Simulation summary

hybrid DFT (HSE06) predicts that Ag3TeSe3Br in R3m has a calculated E_gap of 1.7 eV.

GW (G0W0 from PBE) predicts that Al6As3GaSb4 in R3m, #160 has a calculated E_gap of 1.0 eV.

DFT (r2SCAN) gives Cu3Ta13 in Amm2, #38 (on the lattice of Cu3Mo13) a calculated E_gap of 0.0 eV.

HISS+SOC predicts that S3SeW2 in R3m, #160 (R3m order with 15% unlike pairs) has a calculated E_gap of 1.1 eV.

hybrid DFT (HSE06) predicts that IrRe3 in Pm-3m, #221 (+1% biaxial strain in the (001) plane) has a calculated E_gap of 0.0 eV.

HSE06+D3(BJ) predicts that Hf3S7SeSn in P3m1, #156 has a calculated E_gap of 1.1 eV.

rev-vdW-DF2 gives Hf2TiS2Se4 in P-3m1 a calculated E_gap of 0.0 eV.

HISS predicts that AsTeU in P4/nmm, #129 (+4.5% biaxial strain in the (001) plane) has a calculated E_gap of 0.0 eV. Experimentally, unstrained AsTeU (UGeTe type, I4/mmm) has a band gap of 0 eV (metallic, no gap).

BLYP gives C3SiVW in P3m1, #156 a calculated E_gap of 0.0 eV.

HSE06+D3(BJ) predicts that C16F8I2 in P21/c, #14 has a calculated E_gap of 2.9 eV.

DFT-PBEsol predicts that AgFeO6Ta in P312, #149 has a calculated E_gap of 0.0 eV.

hybrid DFT (HSE06) gives Co4Ge4Hf3 in Immm, #71 a calculated E_gap of 0.0 eV.